crystal & space group & case & theory & formation energy [eV per atom] & lab value \\
\hline
Ag2HgSnTe3S & Cm & - & r2SCAN meta-GGA & -0.20 & - \\
V2B (vanadium boride) & I4/m & ISPIN = 1 & r2SCAN meta-GGA & -0.61 & - \\
Hf4CN & I41md & - & r2SCAN meta-GGA & -1.04 & - \\
SrGeSe2 & P21/c & - & r2SCAN meta-GGA & -1.28 & - \\
A15 Mo3Ge & - & - & r2SCAN meta-GGA & -0.16 & formation enthalpy -21 kJ/mol \\
NbIn12Sb3O28 & C2/m & - & HSE06 hybrid DFT & -1.60 & - \\
alpha-BaHfP2O8 & - & - & r2SCAN+rVV10 & -3.14 & - \\
RuSn7Fe8La8Ca8O48 & P1 & - & r2SCAN+U & -2.66 & - \\
Ge2Se3 & R-3m & - & vdW-DF-cx & -0.22 & - \\
Mg2Mn3O8 (magnesium manganese oxide) & P63mc & - & HSE06 hybrid DFT & -2.04 & - \\
Ta2Se (tantalum selenide) & P-3m1 & - & vdW-DF-cx & -0.17 & - \\
sphalerite ZnTe & - & - & r2SCAN meta-GGA & -0.57 & formation enthalpy -30 kcal/mol (298 K) \\
SbB15Se16 & Cm & - & r2SCAN+D4 & -0.10 & - \\
Rb2Sn2NH3 & P21/c & - & r2SCAN+rVV10 & -0.39 & - \\
Ca2YW2O12As & I41/a & - & r2SCAN+rVV10 & -2.84 & - \\
TbBr3 (terbium bromide) & P63/mmc & - & r2SCAN+rVV10 & -2.04 & - \\
Ca2BiO6P & Cmc21 & - & r2SCAN meta-GGA & -2.71 & - \\
Y2Se5O13 & P-1 & - & r2SCAN+rVV10 & -1.69 & - \\
PbZrS3 (lead zirconium sulfide) & Pnma & - & HSE06+D3 & -1.31 & - \\
PtSiSb & Pbca & - & r2SCAN meta-GGA & -0.52 & - \\
cubic SnNbCo2 & - & - & r2SCAN meta-GGA & -0.13 & - \\
wurtzite ZnO & P63mc & - & B3LYP & -1.67 & formation enthalpy -1.816 eV/atom (wurtzite, 298.15 K) \\
Ga2Ca2GeO7 & P21 & - & HSE06 hybrid DFT & -2.35 & - \\
antiperovskite InSc3N & Pm-3m & - & revTPSS & -1.21 & - \\
K2MgSnTe4 & I-42m & - & r2SCAN meta-GGA & -0.92 & - \\
3R-WS2 & R3m & - & r2SCAN+D4 & -0.92 & WS2 (hexagonal, P63/mmc): formation enthalpy -0.8962 eV/atom (298 K) \\
RaTi2O5 & Pnma & - & HSEsol & -3.28 & - \\
Al2S3 (aluminum sulfide) & R-3c & - & r2SCAN+rVV10 & -1.23 & Al2S3 (P61): formation enthalpy -172.9 kcal/mol (298 K, combustion microbomb calorimetry) \\
La3CdO (lanthanum cadmium oxide) & Imma & - & r2SCAN+rVV10 & -1.44 & - \\
Ti4AlC2 (titanium aluminum carbide) & Cmcm & - & r2SCAN meta-GGA & -0.71 & - \\
Ba2PbAs2O8 & R-3m & - & DFT (PBEsol) & -2.02 & - \\
Ca3MoO6 & P21/c & - & HSE06 hybrid DFT & -2.71 & - \\